Calculated properties

hafnon (hafnium(IV) silicate)
functional: an optimally tuned hybrid with spin-orbit coupling
calculated VBM–CBM gap: 8.51 eV
expt.: HfSiO4 (amorphous): band gap = 6.0 eV